Computed values

NaCd₂AlS₄ in I4̄2m, tetragonal by AK13 -> ⟨ε∞⟩ 3.922, n_avg (long-wavelength limit, mean over directions) 1.980, double refraction (ne − no) -0.040
ordered In₀.₂₅Al₀.₇₅P in Pmm2, orthorhombic by GGA-PBEsol -> ⟨ε∞⟩ 8.898, n_avg (long-wavelength limit, mean over directions) 2.983
Cs₂Bi₂O₅ in P1, triclinic by EV93 -> ⟨ε∞⟩ 4.065, n_avg (long-wavelength limit, mean over directions) 2.016
ordered Mg₀.₅Cd₀.₅Se in P4̄m2, tetragonal, +1.5% biaxial strain in the (100) plane, other dimensions held by GGA-PBEsol (remark: doubtful) -> ⟨ε∞⟩ 6.047, n_avg (long-wavelength limit, mean over directions) 2.459
Li2GaScO4 in P2/m by DFT-LDA -> ⟨ε∞⟩ 4.011, n_avg (long-wavelength limit, mean over directions) 2.003
ordered MgGe₀.₅Si₀.₅P₂ in I4̄, tetragonal by GGA-PBEsol (remark: doubtful) -> ⟨ε∞⟩ 9.345, n_avg (long-wavelength limit, mean over directions) 3.057
thallium aluminum molybdate in P3̄m1, trigonal by DFT-LDA -> ⟨ε∞⟩ 3.439, n_avg (long-wavelength limit, mean over directions) 1.854, double refraction (ne − no) -0.061
YScGa₂O₄Se₂ in I4mm, tetragonal by AM05 (remark: doubtful) -> ⟨ε∞⟩ 5.887, n_avg (long-wavelength limit, mean over directions) 2.426
ordered IrBiSe₀.₅S₀.₅ in P2₁, monoclinic by r²SCAN+D3(BJ) (remark: doubtful) -> ⟨ε∞⟩ 19.93, n_avg (long-wavelength limit, mean over directions) 4.465
CdSnSiO₅ in C2/c, monoclinic, -1.6% uniaxial strain along [001] by GGA-PBEsol -> ⟨ε∞⟩ 3.852, n_avg (long-wavelength limit, mean over directions) 1.963
molybdenum trioxide in P6₃, hexagonal, +2.4% biaxial strain in the (10-10) plane by HLE16 -> ⟨ε∞⟩ 5.419, n_avg (long-wavelength limit, mean over directions) 2.328 [experimental value: unstrained MoO3 (Pnma): electronic permittivity 5.7, refractive index 2.3]
CsRbMgSe2 in I-4m2 by GGA-PBEsol (remark: doubtful) -> ⟨ε∞⟩ 4.762, n_avg (long-wavelength limit, mean over directions) 2.182
ordered In₀.₂₅Ga₀.₅Al₀.₂₅P in R3m, rhombohedral by r²SCAN+D3(BJ)-ATM -> ⟨ε∞⟩ 8.904, n_avg (long-wavelength limit, mean over directions) 2.984
ScSnIO₆ in P312, trigonal, +1.2% biaxial strain in the (0001) plane by GGA-PBEsol (remark: doubtful) -> ⟨ε∞⟩ 6.113, n_avg (long-wavelength limit, mean over directions) 2.472
Li₂PbGeS₃Se in Cm, monoclinic by r²SCAN -> ⟨ε∞⟩ 6.932, n_avg (long-wavelength limit, mean over directions) 2.633
ordered CsKS₀.₅Se₀.₅ in R3m, rhombohedral by r²SCAN -> ⟨ε∞⟩ 3.158, n_avg (long-wavelength limit, mean over directions) 1.777, double refraction (ne − no) 0.000
ordered Cd₀.₅Mg₀.₅S₀.₅Se₀.₅ in Pm, monoclinic by r²SCAN+D3(BJ) -> ⟨ε∞⟩ 4.836, n_avg (long-wavelength limit, mean over directions) 2.199
Mg₆SO₃Se₂ in P1, triclinic, at 6 GPa by GGA-PBEsol -> ⟨ε∞⟩ 4.818, n_avg (long-wavelength limit, mean over directions) 2.195
PbCd4Te4Se in Imm2 by GGA-PBEsol -> ⟨ε∞⟩ 8.602, n_avg (long-wavelength limit, mean over directions) 2.933
CaB₂SiO₆ in R3̄, rhombohedral by AK13 -> ⟨ε∞⟩ 2.837, n_avg (long-wavelength limit, mean over directions) 1.684, double refraction (ne − no) -0.107
ordered Cs₀.₅K₀.₅Na₀.₂₅Li₀.₇₅Te in Fmm2, orthorhombic by r²SCAN -> ⟨ε∞⟩ 4.073, n_avg (long-wavelength limit, mean over directions) 2.018
BeCd2S3 in Cmc21 by SG4 -> ⟨ε∞⟩ 5.987, n_avg (long-wavelength limit, mean over directions) 2.447
ordered Al₀.₅In₀.₅N in P4̄m2, tetragonal by PBEsol+D4 (remark: doubtful) -> ⟨ε∞⟩ 6.252, n_avg (long-wavelength limit, mean over directions) 2.500
SbNO in Cc by GGA-PBEsol -> ⟨ε∞⟩ 4.372, n_avg (long-wavelength limit, mean over directions) 2.091
Al2Se3 in Cc, -1% biaxial strain in the (001) plane by HLE16 -> ⟨ε∞⟩ 4.793, n_avg (long-wavelength limit, mean over directions) 2.189
Ca₂AsN₃ in Cmc2₁, orthorhombic by GGA-PBEsol -> ⟨ε∞⟩ 4.993, n_avg (long-wavelength limit, mean over directions) 2.235
ordered In₀.₂Al₀.₈P₀.₂As₀.₈ in R3m, rhombohedral, +1.5% uniaxial strain along [0001], other dimensions held by GGA-PBEsol (remark: doubtful) -> ⟨ε∞⟩ 10.17, n_avg (long-wavelength limit, mean over directions) 3.189
Cs2RbSbF6 in Fm-3m by DFT-LDA -> ⟨ε∞⟩ 2.470, n_avg (long-wavelength limit, mean over directions) 1.571, double refraction (ne − no) 0.000, lowest zone-centre optic mode frequency (negative when imaginary) -100.6 cm⁻¹
BaWSe₄ in I4₁/amd, tetragonal by GGA-PBEsol (remark: doubtful) -> ⟨ε∞⟩ 5.957, n_avg (long-wavelength limit, mean over directions) 2.441
NaLi₂GaI₄ in I4/mmm, tetragonal by r²SCAN -> ⟨ε∞⟩ 4.794, n_avg (long-wavelength limit, mean over directions) 2.189, double refraction (ne − no) -0.196
Cs₂PoI₆ in I4/m, tetragonal, +1.5% biaxial strain in the (001) plane by GGA-PBEsol -> ⟨ε∞⟩ 5.423, n_avg (long-wavelength limit, mean over directions) 2.329, double refraction (ne − no) 0.015
ordered K₀.₅Li₀.₅CuBr₂ in I222, orthorhombic by DFT-LDA -> ⟨ε∞⟩ 3.629, n_avg (long-wavelength limit, mean over directions) 1.905